Calculated properties

When a hydrogen interstitial defect adjacent to a hydrogen interstitial defect (H_i–H_i) in wurtzite gallium nitride (charge 0, atom: Ga with 4 N at 1.93 to 1.99 Å, 1.9 Å from the defect) is calculated with HSE06 ΔSCF on r2SCAN geometries (remark: such values missed their lab check, which had only other elements), the Ga 2p XPS chemical shift relative to the defect-free host is 0.08 eV.
When an O atom (bonded to 4 In; 2.54 Å from the defect) (the higher in coupling of 2 such) at interstitial H (charge -1; as H on metal; nearest metals In at 1.7 Å, In at 2.1 Å, In at 3.1 Å, Ga at 3.2 Å and Ga at 3.4 Å) in amorphous mixed oxide of indium, gallium and zinc in the atomic proportions 4:1:1 is calculated with r2SCAN meta-GGA (remark: such values missed their lab check; a learned potential made the glass; usually not the lowest form at this charge), the oxygen-17 quadrupolar coupling C_Q is 3.34 MHz and the η (EFG) is 0.35.
We ran r2SCAN meta-GGA on an In atom (with a share of the trapped electrons; neighbours O at 2.11, 2.14 and 2.20 Å; nearest metal Ga at 2.69 Å; 3.51 Å from the defect) at interstitial H (charge -1; as a hydroxyl; nearest metals Ga at 2.5 Å, In at 2.6 Å, Ga at 2.6 Å, In at 2.8 Å and Ga at 2.9 Å) in amorphous In-Ga oxide (In:Ga = 1:2) (remark: such values missed their lab check, which had only other elements; a learned potential made the glass; metals trap two of the electrons, and in HSE06 such forms are almost never as stable as charge +1; includes a lasting rearrangement of the glass) and found that its ¹¹⁵In nuclear quadrupole coupling constant (C_Q) is -332 MHz and its η (EFG) is 0.41.
When the reaction IiPr → C9H15N2* + H* (by C-H scission; IiPr = 1,3-diisopropylimidazol-2-ylidene) on pristine Cu(111) (A = 1.48 nm² per cell) is calculated with rev-vdW-DF2//r2SCAN+rVV10 (remark: r2SCAN+rVV10 missed its lab check on barriers), the ΔE‡ (from the adsorbed state) is 1.45 eV and the apparent barrier (transition state vs. separated reactants) is -0.49 eV.
When the aqueous-phase oxidation of GeF3-SiH3 (a cluster representing SiGe) at the Ge-Si bond by the HO2⁻ ion (reactants plus 3 explicit H2O, etchant conc. 1 M, multistep oxidative route) is calculated with ωB97M-V/SMD//B3LYP-D4 (remark: this method missed its lab check; ωB97M-V's barriers for Ge and SiGe are far above those from measured etch rates), the gas-phase electronic contribution to ΔG‡ at 25 °C is 124.2 kJ mol⁻¹, the implicit-solvent correction to the activation free energy at 25 °C is -40.7 kJ mol⁻¹, the ΔZPE term of the free-energy barrier ΔG‡ at 25 °C is -7.8 kJ mol⁻¹, the thermal enthalpy contribution to the Gibbs free energy of activation at 25 °C is 0.2 kJ mol⁻¹ and the entropy correction (-TΔS) to the Gibbs activation energy at 25 °C is 2.2 kJ mol⁻¹.
When the gas-phase reaction Zr(NMe2)(OMe)3 → ZrH(OMe)3 + MeN=CH2 is calculated with transition-state theory on CCSD(T)//PBE0-D3(BJ) (remark: not checked against measurements; the saddle lies below the separated products), the log10 k_uni (s⁻¹) in the high-pressure limit at 200 °C is -6.5, the log10 k_uni (s⁻¹) in the high-pressure limit at 300 °C is -3.1 and the log10 k_uni (s⁻¹) in the high-pressure limit at 400 °C is -0.7.
When an extra Co atom in amorphous SiOCN with 11% H (charge +1, Fermi level at mid-gap, mean over cells' lowest sites) is calculated with PBEsol on r2SCAN geometries (remark: not checked against measurements; the glass is a bond-switching model; this method may prefer other sites), the solution energy with respect to elemental bulk Co is 3.21 eV and the E_sol (ref. free Co atom) is -2.61 eV.
When an O atom (neighbours Zn at 1.97 Å (which has 4 O), In at 2.07 Å (6 O), In at 2.14 Å (5 O)) in amorphous InGaZnO4 with a low mass density of 5.24 g cm⁻³ (non-defective cell, melt-quench realization 3, spectrum broadened by 1 eV, photon energies calibrated using the experimental ZnO peak) is calculated with LAK with a full core hole on r2SCAN geometries (remark: not checked against measurements; a learned potential made the glass), the maximum cross-section σ_max of the 1st of 5 O K-edge absorption peaks is 0.85 Mb, the oxygen K-edge photoabsorption cross section at peak 2 of 5 is 0.83 Mb, the peak absorption cross section σ_peak at the oxygen K edge (3rd peak out of 5) is 0.45 Mb, the oxygen K-edge X-ray absorption cross section at peak 4 of 5 is 0.49 Mb and the oxygen K-edge X-ray absorption cross section at peak 5 of 5 is 0.38 Mb.
When interstitial H in amorphous In-Ga-Zn-O with an In:Ga:Zn atomic ratio of 2:3:1 is calculated with r2SCAN meta-GGA (remark: a learned potential made the glass; probably too shallow; leaves out levels buried in the valence band), the σ_sites of the occupied KS H level, charge -1 is 0.22 eV.
When the gas-phase dissociative electron attachment e⁻ + Cu(thd) → Cu⁻ + thd (thd: 2,2,6,6-tetramethyl-3,5-heptanedionato) is calculated with B2GP-PLYP-D3(BJ)//ωB97X-D3(BJ) (remark: not checked against measurements), the thermodynamic threshold (T = 0 K) is 2.52 eV.
When Al in place of one Sc atom 2.6 Å below the Sc-terminated ScSi(010) surface (axes c < a < b) is calculated with BEEF-vdW on rescaled rev-vdW-DF2 geometries (remark: the same calculation in rev-vdW-DF2 missed its lab check on pure metals), the E_sub (Al replacing Sc, solid Al and Sc as references) is 2.46 eV.
When the gas-phase dissociation Ti(NEtMe)2 → Ti(NEtMe) + NEtMe is calculated with r2SCAN-D4//ωB97X-D3(BJ) (remark: not checked against measurements; a ground state's spin is unsure), the bond cleavage energy at 0 K is 3.49 eV.